First-principles data

Task: estimate the r2SCAN shifted to the HSE06 gap result for iodopyromorphite (Pb₅P₃O₁₂I).
Answer: n(E ⊥ c) at 589 nm 2.16 and refractive index at 589 nm for light polarized along c 2.18

Task: estimate the r2SCAN+rVV10 result for C30H48O (P1).
Answer: ΔE_hull 82 meV per atom, crystal binding energy relative to isolated atoms 4.53 eV atom⁻¹ and density ρ 1.21 g/cm³

Task: estimate the r2SCAN+rVV10 result for InBi₃Te₄ (Pm, monoclinic).
Answer: per-atom electron population of the occupied Bi(6s) states 1.9, DOS-weighted average of E − E_F over occupied Bi 6s states -11.02 eV, per-atom electron population of the occupied Bi(6p) states 2.8, DOS-weighted average of E − E_F over occupied Bi 6p states -3.22 eV, per-atom electron population of the occupied In(5s) states 1.2 and DOS-weighted average of E − E_F over occupied In 5s states -6.11 eV

Q: What does r2SCAN give for RhHgRbF₆ (P312, trigonal)?
A: The mean atoms-in-molecules (AIM) charge on Rb is 0.94 e, the mean atoms-in-molecules (AIM) charge on Hg is 1.29 e, the mean atoms-in-molecules (AIM) charge on Rh is 1.69 e and the mean atoms-in-molecules (AIM) charge on F is -0.65 e.

Task: estimate the r2SCAN result for Pd₅LaSb (R3̄, rhombohedral).
Answer: shear modulus G 32.2 GPa, E 89.3 GPa, negative ratio of transverse to axial strain 0.39, density ρ 10.1 g/cm³, bulk modulus B 132 GPa and Ranganathan–Ostoja-Starzewski anisotropy index 1.3

Task: estimate the r2SCAN result for ZnCuF₆ (P3̄1c, trigonal).
Answer: V/N 11.1 A^3/atom

Task: estimate the r2SCAN result for Pb₂NaCs₃F₉ (P3̄m1, trigonal).
Answer: lightness (L*) 25, a* value 11, CIELAB b* -8 and metric chroma C*_ab 14

Task: estimate the r2SCAN + SOC result for C10H24N2O2 (P21).
Answer: VB spin splitting 0.00 meV and magnitude of the conduction-band spin splitting 0.00 meV